First-principles data

formula, system, functional, remark, "highest defect-mode frequency in the harmonic, fixed-host approximation [cm^-1]", q_Bader of that F [e]
F_i in a-InGaZnO4 (quench rate 3 K/ps), "charge -1, as a fluoride ion, with F bonded to Zn at 1.89 Å, Ga at 2.09 Å", r²SCAN, a learned potential made the glass, 445, -0.80